Formula & Space group & Method & K$_0$ [GPa] \\
\hline
SrCa$_2$Cd$_2$As$_2$Se$_2$ & R$\bar{3}$m & r2SCAN & 52 \\
La$_2$GeS & R$\bar{3}$m & r2SCAN+rVV10 & 66 \\